Calculated properties

According to SCAN, BaCI (P$\bar{3}$m1, no. 164) has a density of 4.12 g/cm³. According to r2SCAN, Co$_{16}$Mn$_9$Si$_7$ (Fm$\bar{3}$m, no. 225) has a density of 7.74 g/cm³, an energy above competing phases of 8 meV/atom, a cohesive energy of 4.74 eV/atom and a states at Fermi level of 0.30 per eV per atom. At the r2SCAN+U level, HfMnN$_2$ (P3m1, no. 156) shows a density of 8.68 g/cm³ and an energy above competing phases of -54 meV/atom. At the r2SCAN+U level, WAl$_2$O$_6$ (P4$_2$/mnm, no. 136) shows a density of 6.40 g/cm³ and an energy above competing phases of 4 meV/atom. At the r2SCAN level, MnFeHfN3 (Pnma) (no spin) shows a density of 9.53 g/cm³, a cohesive energy of 5.42 eV/atom and a states at Fermi level of 0.369 per eV per atom. At the r2SCAN+rVV10 level, NaBi2SbO6 (Pbcn) shows a density of 7.30 g/cm³ and a cohesive energy of 4.20 eV/atom. At the r2SCAN level, GaPtSi$_2$ (Cmcm, no. 63) shows a density of 6.96 g/cm³, an energy above competing phases of 183 meV/atom, a cohesive energy of 4.71 eV/atom and a states at Fermi level of 0.30 per eV per atom. At the r2SCAN level, Nb$_7$O$_{17}$ (P$\bar{4}$m2, no. 115) shows a density of 4.64 g/cm³, an energy above competing phases of 23 meV/atom, a cohesive energy of 6.75 eV/atom and a states at Fermi level of 0.16 per eV per atom. At the r2SCAN level, RhHfO2(BO3) (Pc) shows a density of 7.93 g/cm³, an energy above competing phases of 29 meV/atom and a cohesive energy of 6.52 eV/atom. At the r2SCAN level, Ga5Ge2Bi (C2/m) shows a density of 5.64 g/cm³, an energy above competing phases of 67 meV/atom, a cohesive energy of 2.97 eV/atom and a states at Fermi level of 0.01 per eV per atom. According to r2SCAN, Sr2RuO5 (P21/c) has a density of 5.06 g/cm³, an energy above competing phases of 36 meV/atom and a cohesive energy of 5.15 eV/atom. According to r2SCAN, CoFeSb (F$\bar{4}$3m, no. 216) has a density of 8.15 g/cm³, an energy above competing phases of 139 meV/atom, a cohesive energy of 4.01 eV/atom and a states at Fermi level of 0.21 per eV per atom. According to r2SCAN, Cs2InBi (Ibca) has a density of 5.03 g/cm³, an energy above competing phases of 75 meV/atom and a cohesive energy of 1.93 eV/atom. At the r2SCAN level, CoCd$_2$O$_4$ (Fddd, no. 70) shows a density of 6.19 g/cm³, an energy above competing phases of 133 meV/atom and a cohesive energy of 3.69 eV/atom. According to r2SCAN+rVV10, antifluorite Be$_2$Si has a density of 2.08 g/cm³, a cohesive energy of 3.95 eV/atom and a states at Fermi level of 0.123 per eV per atom. At the r2SCAN+rVV10 level, Sr2Hf2S7 (C2/m) shows a density of 5.04 g/cm³, an energy above competing phases of 187 meV/atom and a cohesive energy of 5.27 eV/atom.